compound	symmetry	system	functional	result
Bi1 Gd1 O4	P21/c, monoclinic	at T = 600 K	DFT (r2SCAN)	median phonon mean free path for heat conduction 8.7 nm; median group velocity v_g of the heat carriers 2.4 km/s; median phonon scattering time for heat-carrying modes 3.8 ps
Cs1 In3	I-4m2, tetragonal	-	DFT (r2SCAN)	⟨ε_∞⟩ 36.17
Sn(SeO3)2	P21/c	electrons	r2SCAN+SOC	thermopower S with 1e+18 carriers/cm³ at 600 K -653 μV/K; thermopower S with 1e+19 carriers/cm³ at 600 K -455 μV/K; thermopower S with 1e+20 carriers/cm³ at 600 K -261 μV/K; thermopower S with 1e+21 carriers/cm³ at 600 K -90 μV/K
Al1 In1 Se4 Zn1	I-4, tetragonal	CB electrons	HSE06+SOC	peak τ-scaled power factor σS²/τ at room temperature 1.8 ×10¹⁰ W/(m K² s); peak τ-scaled power factor σS²/τ at 600 K 7.4 ×10¹⁰ W/(m K² s); peak τ-scaled power factor σS²/τ at 900 K 16 ×10¹⁰ W/(m K² s)